{"formula": "quartz (SiO2)", "sg": "P3221, trigonal", "case": "As(Si)-As(Si) pair, charge +1, spin 1/2, about C1 symmetry, nucleus: O with 1 Si at 1.65 Å and 1 As at 1.78 Å, 1.78 Å from the atom with the most spin", "xc": "r2SCAN on HSE06 geometries", "remark": "this charge is never the stable one; in a test radical the isotropic part was over 25% off the all-electron value", "isotropic ¹⁷O hyperfine coupling a [MHz]": -74.6, "axial ¹⁷O hyperfine coupling b (A∥ = a + 2b) [MHz]": -41.2}
{"formula": "monoclinic HfO2", "case": "Au(Hf), charge -2, spin 1/2, about C1 symmetry, nucleus: O with 3 Hf at 2.08 to 2.22 Å and 1 Au at 2.09 Å, 2.09 Å from the atom with the most spin", "xc": "DD-PBE0 on HSE06 geometries", "isotropic ¹⁷O hyperfine coupling a [MHz]": -47.9, "axial ¹⁷O hyperfine coupling b (A∥ = a + 2b) [MHz]": -12.6, "quadrupole coupling eQVzz/h of ¹⁷O [MHz]": -2.58, "net spin on the atom (in its Voronoi cell) [electrons]": 0.074}